## layered hexagonal (held flat) GaN with In on 8.33% of the cation sites, clamped to the wurtzite phase's (0001) plane at -1% biaxial strain, one quasi-random Ga44In4N48 cell
r²SCAN results
remark: not checked against measurements
energy relative to the wurtzite film: 604.2 meV per formula unit

## AlN with dual cation substitution by Mg (16.7%) and Zr (16.7%) in the layered-hexagonal (h-BN-type) phase, layers held planar, εxx = εyy = -2% referred to the wurtzite phase's (0001) plane, one SQS realization, Al32Mg8Zr8N48
LDA results
remark: not checked against measurements
energy relative to the wurtzite film: 361.5 meV per formula unit

## layered hexagonal (held flat) GaN with Mg on 16.7% of the cation sites and Hf on 16.7% of the cation sites, clamped to the wurtzite phase's (0001) plane at -2% biaxial strain, one quasi-random Ga32Mg8Hf8N48 cell
HSE06 on r2SCAN+rVV10 geometries results
remark: not checked against measurements
energy relative to the wurtzite film: 464.7 meV per formula unit